Calculated properties

With HSE, we obtain for TiRh2Al in Fm-3m a lowest optical phonon at the zone centre (negative if imaginary) of 154.4 cm⁻¹.
Calculations on LaRh2Si2C in I4/mmm (lattice fixed to that of LaRh2Si2N) with r²SCAN yield a lowest optical phonon at the zone centre (negative if imaginary) of 104.4 cm⁻¹.
With SevenNet-0 (machine-learned potential), we obtain for TiV2Ir in F-43m a lowest optical phonon at the zone centre (negative if imaginary) of 91.37 cm⁻¹.
Calculations on Ca2YS3 in P-3m1 (-1.5% axial strain in the [0001] direction) with PET-OMat-S (machine-learned potential) yield a lowest optical phonon at the zone centre (negative if imaginary) of 117.7 cm⁻¹.
Calculations on GaAl2BAs4 in Pmm2 with GFN1-xTB (tight binding) yield a lowest optical phonon at the zone centre (negative if imaginary) of 41.18 cm⁻¹.
With PET-OMAD-S+D3(BJ) (machine-learned potential), we obtain for LiMgZrAu in F-43m a lowest optical phonon at the zone centre (negative if imaginary) of 149.6 cm⁻¹.
With HSE06+D3(BJ), we obtain for ZrSn3S7Se in P3m1 ([11-20]–[1-100] shear strain: +1.12%) a lowest optical phonon at the zone centre (negative if imaginary) of 22.34 cm⁻¹.
With r²SCAN, we obtain for In6P3AsSb2 in P3m1 (-1.5% uniaxial deformation along [1-100], cell otherwise fixed) a lowest optical phonon at the zone centre (negative if imaginary) of 25.86 cm⁻¹.
With SevenNet-l3i5 (machine-learned potential), we obtain for PbGe in Imm2 a lowest optical phonon at the zone centre (negative if imaginary) of 17.92 cm⁻¹.
With r²SCAN, we obtain for NiAs-type ScTe in P63/mmc (+3% uniaxial strain along [11-20]) a lowest optical phonon at the zone centre (negative if imaginary) of 117.8 cm⁻¹.
With r²SCAN, we obtain for In2AlP2As in Cm (at 1.5 GPa) a lowest optical phonon at the zone centre (negative if imaginary) of 44.91 cm⁻¹.
With HSE12, we obtain for Ti2CSi MAX phase a lowest optical phonon at the zone centre (negative if imaginary) of 125.7 cm⁻¹.
With r2SCAN+rVV10, we obtain for IrBr3 in C2/m a lowest optical phonon at the zone centre (negative if imaginary) of 81.12 cm⁻¹.
With AM05, we obtain for chalcopyrite AgGaS2 a lowest optical phonon at the zone centre (negative if imaginary) of 36.20 cm⁻¹.
With r²SCAN, we obtain for NaCdPO4 in I-4 (+3% biaxial strain in the (100) plane) a lowest optical phonon at the zone centre (negative if imaginary) of 103.1 cm⁻¹, a mean electronic relative permittivity of 2.442 and a long-wavelength refractive index (mean over directions) of 1.563.
With r2SCAN+rVV10, we obtain for CoSr2I6 in C2/m a lowest optical phonon at the zone centre (negative if imaginary) of -66.53 cm⁻¹.